Simulation summary

## Li2InNiF8 (Cmmm)
r²SCAN+rVV10 results
remark: doubtful
directionally averaged hole effective mass (harmonic mean): 4.359 m0

## MnTiF6 (Fm-3m), under biaxial strain of -1.5% in the (111) plane, other dimensions fixed
PBEsol results
remark: doubtful
directionally averaged hole effective mass (harmonic mean): 1.320 m0
ΔE vs. the undeformed cell: 4.970 meV atom⁻¹

## Ba2SrTa2O8 (R-3m)
r2SCAN results
remark: doubtful
directionally averaged hole effective mass (harmonic mean): 2.797 m0

## VNO5 (P4/nmm)
r²SCAN+D3(BJ) results
directionally averaged hole effective mass (harmonic mean): 1.979 m0
median of the optical transition energies: 5.465 eV

## Tl2SnF2Cl4 (C2/m), -2% biaxial strain in the (001) plane
vdW-DF-cx results
directionally averaged hole effective mass (harmonic mean): 0.787 m0

## YHCl2 (P63/mmc), +0.5% uniaxial strain along [1-100]
r²SCAN+D3(BJ) results
directionally averaged hole effective mass (harmonic mean): 2.044 m0
ΔE vs. the undeformed cell: 0.165 meV atom⁻¹
uniaxial stress σ (positive in tension): 0.538 GPa

## Pb3ZnSe4 (P-43m)
LMBJ results
directionally averaged hole effective mass (harmonic mean): 0.626 m0

## Pb2SnCdTe4 (R3m), R3m chemical order, 30% hetero-pairs
r2SCAN results
directionally averaged hole effective mass (harmonic mean): 0.241 m0
configurational energy (R-3m ordering taken as zero): 1.785 meV atom⁻¹

## Pb4HgS5 (I4)
r2SCAN results
directionally averaged hole effective mass (harmonic mean): 0.335 m0

## LaYAl2O6 (P4/mmm)
mBEEF results
remark: doubtful
directionally averaged hole effective mass (harmonic mean): 0.901 m0

## CsRbSn2O3 (R-3m)
WC results
directionally averaged hole effective mass (harmonic mean): 0.230 m0

## SrCa3SiGe (Cm)
r2SCAN results
directionally averaged hole effective mass (harmonic mean): 0.471 m0
configurational energy (Pm ordering taken as zero): -0.001 meV atom⁻¹